Calculations on WMo2Se6 (P-6m2) (+3% biaxial strain in the (0001) plane, other dimensions held) with DFT-r2SCAN yield a direction-averaged hole mass mh (harmonic mean) of 0.945 mₑ. Calculations on tetragonal Bi2OSc2 (P4/mmm) (at 8 GPa) with DFT (LDA) yield a density of states within about 0.2 eV of the Fermi energy of 0.795 states/eV per atom. With vdW-DF3-opt2, we obtain for monoclinic Ni2Si2TiW (P2_1/m) (at 2.5 GPa) a density of states within about 0.4 eV of the Fermi energy of 0.619 states/eV per atom. Calculations on monoclinic Al2Cd2F2GeO8Si (C2) with HSE06+BSE yield a n at 589 nm including e–h interaction of 1.862.